DFT results

compound; system; functional; remark; quadrupole coupling C_Q of ¹⁷O [MHz]
a-InGaZnO₄; "O atom (bonded to 2 In and 1 Ga; 3.82 Å from the defect) at an O vacancy holding one H (charge +1; as H on metal; the missing O was bonded to 3 In; nearest metals In at 2.0 Å, In at 2.1 Å, In at 2.3 Å, Zn at 3.1 Å and In at 3.1 Å)"; LAK on r2SCAN geometries; "such values missed their lab check; a learned potential made the glass"; 4.83